Computed values

| compound | space group | case | method | result |
|---|---|---|---|---|
| Ba2BiI | R-3m | temperature: 600, bands: hse06, doping: 20 | Boltzmann transport at a constant relaxation time (r2SCAN's bands fitted to HSE06's, with spin-orbit coupling) | Seebeck coefficient with 10²⁰ electrons per cm³ at 600 K from the bands alone -192 μV/K; conductivity mass with 10²⁰ electrons per cm³ at 600 K 0.41 mₑ; complexity factor with 10²⁰ electrons per cm³ at 600 K 3.6; peak power factor with electrons at 600 K for 10 fs 27.4 μW/(cm K²); peak power factor with electrons at 600 K for 10 fs along the best axis 28.4 μW/(cm K²); ratio of the best axis's peak power factor with electrons at 600 K to the worst axis's at that doping 1.1 |
| sulvanite-type Cu3TaSe4 | - | temperature: 600, doping: 20 | a constant relaxation time in r2SCAN with spin-orbit coupling | Seebeck coefficient with 10²⁰ electrons per cm³ at 600 K from the bands alone -309 μV/K; Seebeck coefficient with 10²⁰ holes per cm³ at 600 K from the bands alone 284 μV/K |
| Cu2ZnSiTe4 | I-4 | temperature: 600, doping: 20 | a constant relaxation time in r2SCAN | Seebeck coefficient with 10²⁰ electrons per cm³ at 600 K from the bands alone -137 μV/K; Seebeck coefficient with 10²⁰ holes per cm³ at 600 K from the bands alone 244 μV/K |